compound & system & theory & remark & result \\
\hline
heavily doped Ge (Fd-3m) with Sb substituting for 1.85% of the host atoms (8.1×10²⁰ cm⁻³) & periodic array of neutral dopants, at the undoped r2SCAN lattice, no spin-orbit coupling, conduction band edge taken at L & HSE06 on r²SCAN geometries & not checked against measurements & Ec(Γ) − E_CBM in the undoped host -0.035 eV; Δ(EΓ − Ec) of the Γ conduction valley on doping 0.019 eV; undoped-host conduction valley offset from the CBM at 0.81 along Γ→X 0.318 eV; shift in CB valley position relative to EC after doping, at 0.81 of the distance from the zone center to X -0.002 eV \\
the reaction SiBrCl3* → SiCl3* + Br* on Si-terminated C49-TiSi2(021) (axes a < c < b) & - & r²SCAN+rVV10//rev-vdW-DF2 & the same calculation in rev-vdW-DF2 missed its lab check; the saddle is mainly another motion than the bond's breaking & activation barrier relative to the adsorbed reactant 0.60 eV; TS energy vs. gas-phase reactant 0.21 eV \\
free-standing (112) slab of tetragonal (P42/nmc) HfO₂ with 8 cation layers & indexed on a 3.6 × 3.6 × 5.2 Å cell, with 3 × (O replaced by 2 F) on each face per 36 Å² cell & LDA on r²SCAN+rVV10 geometries & not checked against measurements & E(parent bulk) − E(monoclinic P21/c bulk) 114.6 meV per cation \\
Be-doped tetragonal (P42/nmc) HfO₂ with Be on 3.12% of cation sites and compensating vacancies on 1.56% of O sites & clamped to the polar phase's (111) plane at 0% biaxial strain, in its own lowest orientation, one quasi-random Hf31BeO63 cell & DFT (r2SCAN) & not checked against measurements; the tetragonal cell is distorted, and is tetragonal only on average; the atoms moved further after the cell was relaxed, which leaves some stress & mean optical dielectric constant 4.63 \\